Simulation summary

When a Bi-for-Al substitution in zinc-blende AlP is calculated with r2SCAN, the Bader charge of the Bi atom (defect charge +2) is 0.79 e, the Bader charge of the Bi atom (defect charge +1) is 0.80 e and the Bader charge of the Bi atom (defect charge 0) is 0.82 e. When a Bi-for-Mo substitution in alpha-MoTe2 is calculated with r2SCAN+rVV10 (remark: this charge state isn't settled), the Bader charge of the Bi atom (defect charge +1) is 0.74 e, the Bader charge of the Bi atom (defect charge 0) is 0.75 e and the Bader charge of the Bi atom (defect charge -1) is 0.70 e. We ran r2SCAN+rVV10 on the reaction Bi (adatom) + Sb (top layer) → Bi (top layer) + Sb (adatom) (incorporation of an adatom) on clean GaSb(110) (1.58 nm² cell) and found that its Bader charge of the Bi atom (as an adatom) is 0.06 e and its Bader charge of the Bi atom (in the top layer) is -0.13 e.